{"formula": "β-Si3N4(0001) with 6.0 NH2 and 6.0 NH per nm²", "case": "surface N atom (bonded to H and Si, and to Si of the adsorbate; 0.1 Å below the adsorbate-free surface's top heavy atom) beside the adsorbed product of the step N-H* + N-SiH(NMe2)2* → (N)2SiH(NMe2)* + HNMe2 (earlier: SiH(NMe2)3 binds at N-H and loses NMe2 as HNMe2), coverage 0.67 per nm²", "xc": "r2SCAN ΔSCF on r2SCAN+rVV10 geometries", "remark": "its lab check passed, but had no case like this; the product may have lower forms", "N 1s binding energy (referenced to the vacuum level of the adsorbate-free surface, calibrated to one measured line) [eV]": 401.13, "N 1s core-level shift with respect to the substrate line [eV]": 0.71, "initial-state part of BE(N 1s) − BE(substrate N 1s) [eV]": 0.18, "N 1s core-level shift from the substrate line (final-state part only) [eV]": 0.53}